First-principles data

According to r2SCAN+rVV10, BeCrO3H [P-3m1] has an atomic volume of 8 Å^3/atom. According to r²SCAN, YAs2P3 [P21/m, no. 11] has a total magnetic moment per atom of 0.0 μ_B/atom. According to r²SCAN, SrPdF4 [I4/mcm, no. 140] has a total magnetic moment per atom of 0.0 μ_B/atom. At the r²SCAN level, K4Ni3O6 [C2/m, no. 12] shows a calculated Eg of 0.0 eV.